Computed values

## CH₃NC(CH₃)NCH₂_ads on iridium (111)
r2SCAN+rVV10//rev-vdW-DF2 results
remark: the same calculation in rev-vdW-DF2 missed its lab check
binding energy to the surface (negative if bound): -3.77 eV
E_f [CH₄(g)/NH₃(g)/H₂(g) reference]: 3.14 eV

## O adatom on clean β-Si₃N₄(0001), coverage of 0.67 nm⁻²
rev-vdW-DF2//r2SCAN+rVV10 results
remark: not checked against measurements; the surface is metastable, as it has a lower form; a bond of the surface opens
ΔE_ads (negative means binding): -4.71 eV
adsorption energy with respect to 1/2 O₂(g): -1.62 eV

## surface-bound MoF₅ on silicon-terminated Mo₃Si(110)
rev-vdW-DF2 results
remark: this method missed its lab check; some starts fell apart, so it may be short-lived
binding energy to the surface (negative if bound): -2.89 eV
formation energy (reference species: Mo(s), HF(g), H₂(g)): -3.51 eV

## NH₃ adsorbed on Mo(110) with a precoverage of 1.7 (CH₃)₃CN nm⁻², 1.75 nm² of surface per periodic cell
rev-vdW-DF2 results
remark: this method missed its lab check on clean surfaces
binding energy to the surface (negative if bound): -1.03 eV

## Hf(OtBu)4 adsorbed on bare W(110), coverage 0.67 per nm², intact
rev-vdW-DF2 results
remark: the same calculation in r2SCAN+rVV10 missed its lab check
ΔE_ads (negative means binding): -2.73 eV

## SiH3(NMe2) adsorbed on α-quartz SiO2(0001) with 9.7 geminal silanols per nm², associative (non-dissociative) adsorption at 0.70 nm⁻²
rev-vdW-DF2//r2SCAN+rVV10 results
remark: the same calculation in r2SCAN+rVV10 missed its lab check
ΔE_ads (negative means binding): -0.54 eV

## As(NMe2)3 adsorbed on hydroxylated α-Al2O3(0001), with 15.3 bridging OH per nm², associative (non-dissociative) adsorption at 0.73 nm⁻²
RPBE-D3//r2SCAN+rVV10 results
remark: not checked against measurements
ΔE_ads (negative means binding): -0.87 eV

## surface-bound AlH(CH₃)₂ on aluminum-terminated Al₃Ti(110)
r2SCAN+rVV10//rev-vdW-DF2 results
remark: the same calculation in rev-vdW-DF2 missed its lab check; some starts fell apart, so it may be short-lived
binding energy to the surface (negative if bound): -1.70 eV
formation energy (reference species: Al(s), CH₄(g), H₂(g)): 0.25 eV

## atomic H adsorbed on AlN(10-10), with one OH on each top Al and one H on each top N, coverage of 1.08 nm⁻²
HSE06-D3//r2SCAN+rVV10 results
remark: not checked against measurements; the surface is metastable, as it has a lower form
ΔE_ads (negative means binding): -0.05 eV
adsorption energy with respect to 1/2 H₂(g): 2.21 eV

## MeSH adsorbed on Si(100)-(2×1), with one Cl on each dimer atom, associative (non-dissociative) adsorption at 0.85 nm⁻²
rev-vdW-DF2//r2SCAN+rVV10 results
remark: not checked against measurements
ΔE_ads (negative means binding): -0.20 eV

## SiCl₂I₂* on the Si-terminated hexagonal MoSi₂(101̄1) surface
optB88-vdW//rev-vdW-DF2 results
remark: the same calculation in rev-vdW-DF2 missed its lab check
binding energy to the surface (negative if bound): -0.77 eV
ΔE_f [HCl(g)/SiH₄(g)/HI(g)/H₂(g) reference]: -3.72 eV

## SiMe3(OH) adsorbed on bare RuAl(110), associative (non-dissociative) adsorption at 1.00 nm⁻²
r2SCAN+rVV10 results
remark: this method missed its lab check
ΔE_ads (negative means binding): -1.04 eV

## (3-aminopropyl)triethoxysilane adsorbed on amorphous HfO2 with 6.7 OH per nm², associative (non-dissociative) adsorption at 0.42 nm⁻²
r2SCAN+rVV10 results
remark: not checked against measurements; one small patch, and a learned potential made the glass
ΔE_ads (negative means binding): -2.14 eV

## N₂ adsorbed on Ru(0001) with a precoverage of 7.9 CO nm⁻², 1.02 nm² of surface per periodic cell
RPBE//rev-vdW-DF2 results
remark: the same calculation in rev-vdW-DF2 missed its lab check on clean surfaces
binding energy to the surface (negative if bound): 0.63 eV
change in E_ads with respect to the pristine surface (positive = less strongly bound): 0.94 eV

## acetylacetone (enol) adsorbed on Si0.5Ge0.5(100)-(2×1), with one Cl on each dimer atom, coverage 0.82 per nm², intact
rev-vdW-DF2//r2SCAN+rVV10 results
remark: not checked against measurements; one random arrangement of the alloy
ΔE_ads (negative means binding): -0.37 eV

## SiMe3(NMe2) adsorbed on bare RuO2(110), associative (non-dissociative) adsorption at 0.85 nm⁻²
vdW-DF2 results
remark: the same calculation in r2SCAN+rVV10 missed its lab check; at best metastable, as a reacted form is lower in r2SCAN+rVV10
ΔE_ads (negative means binding): -1.36 eV